Simulation summary

| crystal | system | functional | remark | result |
|---|---|---|---|---|
| amorphous Ga2O3 | O atom (bonded to 3 Ga; to 2 Ga without the defect; 3.04 Å from the defect) at an O vacancy (charge 0; the missing O was bonded to 3 Ga; nearest metals Ga at 1.7 Å, Ga at 1.9 Å, Ga at 3.1 Å, Ga at 3.2 Å and Ga at 3.7 Å) | r²SCAN | such values missed their lab check; a learned potential made the glass; includes a lasting rearrangement of the glass | quadrupole coupling C_Q of ¹⁷O -5.20 MHz; field-gradient asymmetry η 0.88 |
| first transition state in the aqueous cleavage of the Si-C bond of Si(OH)3-CH2OH (a cluster model of a low-k film, as made or after a plasma) by acid hydrolysis with H3O⁺ | 3 further explicit waters, etchant at 1 mol/L, dissociative path; at this point: Si-C breaks and H transfer | B3LYP-D4/C-PCM | - | Si-C distance (bond to the leaving group) 2.074 Å; magnitude of the imaginary frequency 780 cm-1 |
| bare Ir(111) | surface Ir atom (bonded to 9 Ir, and to N of the adsorbate; 0.1 Å above the adsorbate-free surface's top heavy atom) beside reacted SiMe3(NHSiMe3) (split into C4H13NSi2 (on Ir) and 2 × CH3 (on Ir)), coverage 0.98 per nm² | r2SCAN+rVV10 | other products may be lower | shortest bond length Ir-Ir 2.70 Å; longest bond length Ir-Ir 2.78 Å; bond length Ir-N (to the adsorbate) 2.16 Å |
| [Ru(OH)5(H2O)]− in water | spin-1 octahedral complex | ωB97M-V/SMD//B3LYP-D4 with no outer waters | - | HOMO energy -8.943 eV; LUMO energy (may be a diffuse state) -0.249 eV; continuum solvation energy -383.1 kJ/mol; dipole moment (about the center of mass) 10.72 D |
| reaction of the H2PO4⁻ anion with Si(OSiH3)F2–OSiH3 (model compound for SiO2) that cleaves the Si–O linkage in water | 3 additional explicit water molecules, 1 M etchant, associative mechanism, second alternative to the lowest pathway found | r2SCAN-D4/SMD//B3LYP-D4 | this method missed its lab check | Gibbs energy barrier at 25 °C (largest rise from the reactants or any minimum reached first) 41.3 kJ/mol |
| Sn-substituted HfO2 with the tetragonal P42/nmc structure and an Sn cation fraction of 6.25% | film constrained in plane to the (111) net of the polar phase, biaxially strained by +2%, own lowest-energy orientation, alloy modeled by one Hf30Sn2O64 SQS | GGA-PBEsol | not checked against measurements; the tetragonal cell is distorted, and is tetragonal only on average | mean optical permittivity 5.08 |
| InGaZnO4 in a low-density amorphous state at 5.24 g/cm³ | H atom (neighbours Zn at 1.75 Å (which has 2 O), In at 1.81 Å (4 O); nearest O at 2.74 and 2.81 Å) at an O vacancy holding one H (charge -1; as H on metal; the missing O was bonded to 1 In and 2 Zn; nearest metals Zn at 1.9 Å, In at 2.4 Å, Zn at 2.8 Å, Ga at 3.2 Å and Ga at 3.4 Å) | r²SCAN | such values missed their lab check, which had only other elements; a learned potential made the glass; metals trap two of the electrons, and in HSE06 such forms are almost never as stable as charge +1; the sign means little, as η is near 1 | quadrupole coupling C_Q of ²H 0.040 MHz; field-gradient asymmetry η 0.95 |
| gas-phase ion-pair formation e⁻ + SnMeCl → SnMe⁺ + Cl⁻ + e⁻ | - | ωB97M-V//ωB97X-D3(BJ) | not checked against measurements | thermochemical threshold energy at 0 K 7.13 eV |